Calculated properties

| Formula | Symmetry | System | Functional | Remark | Result |
|---|---|---|---|---|---|
| Zn$_4$Cd$_4$S$_5$Te$_3$ | P3m1 | V$_{\mathrm{Te}}^{0}$ defect (next to 1 Cd and 3 Zn), 48-site supercell | AM05 | - | theoretical energy gap between occupied and unoccupied states 0.068 eV |
| La$_2$MgGeO$_6$ | R$\bar{3}$ | Ta$_{\mathrm{Mg}}$ defect, substitution level 1/4 | r²SCAN+D3(BJ)-ATM | - | substitutional energy 4.89 eV |
| Bi$_2$TiHf$_3$P$_2$ (11$\bar{2}$0) surface | P3m1 | 7.5 Å slab | r2SCAN | - | WF 4.16 eV |
| GaIn$_2$BiS$_6$ (010) surface | P2$_1$/m | 7.6 Å slab | HISS+SOC | - | electron affinity (EA) 4.41 eV |
| LiLa2FeO6 | R-3 | Ru substituting for Fe, 1 in 4 | PBEsol | not the ground state | substitutional energy 1.11 eV |
| Ba$_2$N (10$\bar{1}$1) surface | R$\bar{3}$m | 6.7 Å slab | LDA | - | WF 2.29 eV |
| BiInAuNi$_3$ | P3m1 | - | LDA | - | average DOS within approximately ±0.2 eV of the Fermi level 0.444 states/eV per atom |
| Cu$_4$IrTa | F$\bar{4}$3m | Ag$_{\mathrm{Cu}}$ defect, substitution level 1/16 | PBEsol | - | substitutional energy 1.26 eV |
| Mo$_5$Ge$_3$C | P6$_3$/mcm | Pb$_{\mathrm{Mo}}$ defect (8-fold site), substitution level 1/20 | LDA | - | average DOS within approximately ±0.4 eV of the Fermi level 0.722 states/eV per atom |
| Ni$_2$HfSi$_2$ | P4/nmm | Zr$_{\mathrm{Hf}}$ defect, substitution level 1/8 | HISS | - | average DOS within approximately ±0.4 eV of the Fermi level 0.279 states/eV per atom |
| Zn$_4$CdMgO$_6$ | P3 | Cd$_{\mathrm{Zn}}^{0}$ defect (site 2 of 2), 36-site supercell | r2SCAN | - | mean radial displacement of the defect's first coordination shell (positive outward) 0.180 Å; maximum change in position of a host atom 0.199 Å |
| PtCoLa$_2$Ge$_4$ (110) surface | Amm2 | 4.6 Å slab | HSE06 | - | average DOS within approximately ±0.2 eV of the Fermi level 0.441 states/eV per atom |